DFT results

Formula	Symmetry	Theory	Bulk modulus [GPa]	expt.
Rh7Li	Fm-3m	HSE12s	255	-
Ti2Ir4Ni2B	I4/mmm	MACE-MPA-0 (machine-learned potential)	265	-
La2PO2	I4/mmm	PET-OMat-S (machine-learned potential)	64	-
Fe3NiN4	P-43m	PET-OMat-S (machine-learned potential)	260	-
BaMoSe4	I4_1/a	PET-MAD-S 1.6 (machine-learned potential)	28	-
PbSn4Se5	R-3m	PET-MAD-S 1.6 (machine-learned potential)	49	-
Cu3Au-type NiPt3	-	PET-OMat-S (machine-learned potential)	224	-
La3HfN2	I4/mmm	PET-OMat-S (machine-learned potential)	81	-
lithium iodide (LiI)	P6_3/mmc	r²SCAN+D3(BJ)	23	LiI (Fm-3m): bulk modulus 19.2 GPa
Co7Ga3	C2/m	DFT (PBEsol)	206	-
Ti2W5	C2/m	DFT (PBEsol)	247	-
Zr2Sn2S7Se	P3m1	rVV10	37	-